First-principles data

[optB86b-vdW] LaPdNiGe2 (space group P4/nmm): calculated band-gap energy = 0.00 eV
[r²SCAN0] Fr2AgInCl6 (space group Fm-3m), point defect Zn(In), 1/4 substitution (remark: doubtful): net spin magnetic moment per cell = 1 μB
[PET-OMat-S (machine-learned potential)] GaAl2N2As (space group P3m1), point defect V(N)^{0} (site 1 of 4), pure-element reservoirs, 48-atom supercell: formation energy E_f = 2.50 eV
[EAM (force field)] Ni2Fe2Co2Pd (space group Pm): polycrystalline transverse sound velocity = 2.355 km s⁻¹, ΘD (elastic) = 346.3 K
[r²SCAN-L] Zr5NbPt2 (space group P-4m2): mean atomic volume = 19.8 Å³/atom
[SevenNet-l3i5 (machine-learned potential)] Ga5Al3P5As3 (space group P1), point defect V(Ga)^{0} (site 3 of 5), pure-element reservoirs, 32-atom supercell: formation energy E_f = 1.67 eV
[PBEsol] Ru3Ir (space group Pmmn), (100) surface, 4.3 Å film: density of states N(E) averaged over approximately EF ± 0.2 eV = 1.513 states/eV per atom
[r²SCAN+rVV10] Cs2PbO2 (space group P-1): formation energy from the elements = -1.44 eV per atom
[PBEsol] TiPdAl (space group P63/mmc), (10-10) surface, 15.4 Å film: E_vac − EF = 4.92 eV
[HSEsol] Ge3Si13 (space group P1), C substituting for Ge (site 1 of 2), 1 in 6: calculated largest eigenvalue gap in the neighborhood of the Fermi level = 0.962 eV, calculated energy gap between occupied and unoccupied states = 0.962 eV
[BEEF-vdW] Ag2Cu2O3 (space group Fddd), point defect P(O) (next to 4 Cu), 1/12 substitution (remark: doubtful: it includes the strain energy of another functional's geometry): substitutional energy = 1.42 eV
[HSE06] Y6As2PTe3 (space group P-1): density of states N(E) averaged over approximately EF ± 0.4 eV = 0.301 states/eV per atom